Computed values

## barium titanium tantalum oxide (Ba₂TiTaO₆) (P4/mmm)
PBE results
remark: doubtful: it includes the strain energy of another functional's geometry
formation energy: -2.98 eV/atom

## Co2AlGa (Fm-3m), on the lattice of Co2MnGa
r2SCAN results
elastic-constant Debye temperature TD: 447.6 K

## palladium nickel silicide (PdNiSi₂) (Pmn2₁), +2% equibiaxial strain in (010)
LAK results
remark: doubtful: it includes the strain energy of another functional's geometry
strain energy: -8.563 meV/atom

## rutile TiO2 (P42/mnm), +1.5% biaxial strain in the (001) plane, other dimensions held
SevenNet-l3i5 (machine-learned potential) results
remark: without LO-TO splitting
maximum zone-center phonon frequency (no LO-TO splitting): 728 cm⁻¹
measured: unstrained TiO2 (rutile, P42/mnm): highest zone-centre phonon 826 cm⁻¹ (Raman-active B2g mode)

## Mo7CrN8 (Pmm2), +1.2% biaxial strain in the (001) plane
PBEsol results
calculated bandgap energy: 0.00 eV

## SrMgHfZrO₆ (Pmm2), at 8 gigapascals
PBEsol results
calculated minimum direct energy gap: 3.149 eV

## KFeBr4 (P4/mmm)
PBEsol results
V/N: 33.7 A^3/atom

## ordered Sc₀.₆In₀.₂Al₀.₂N (Imm2)
PBE results
formation energy: -1.24 eV/atom